Simulation summary

- cubic carbon in Fd-3m, As_C, net spin 0 μB at charge +1 and 1 μB at charge 0: r²SCAN (remark: depends on the cell's size; this method missed its lab check) transition level above valence band (+1/0) 4.32 eV, transition level below conduction band (+1/0) 0.03 eV
- monoclinic ZrO2 in P21/c, Cr on Zr's site, net spin 1 μB at charge +1 and 2 μB at charge 0: r²SCAN (remark: such energies were too low in their lab check) vertical emission energy if radiative (electron capture at charge +1) 2.43 eV
- amorphous SiOCN with 11 at.% H (Si40O40N18C10H14 model), reaction Si-C + HF → Si-F + H-C of one molecule with one Si-C bond, at one 1.88 Å bond picked as typical, with the attacked Si bonded to 2 O, 1 N and 1 C, and the leaving C to 2 H and 2 Si at angles of 106°, 106° and 129° to the bond: rev-vdW-DF2 on r²SCAN+rVV10 geometries (remark: not checked against measurements; the glass is a bond-switching model) energy of the molecule beside the bond before it reacts (relative to the free gas and the empty glass) -0.31 eV
- SiCl2I* ⟶ SiClI* + Cl* at the Si-terminated (011) facet of IrSi (lattice constants b < a < c): RPBE//rev-vdW-DF2 (remark: not checked against measurements) reaction energy (each species adsorbed separately) -0.82 eV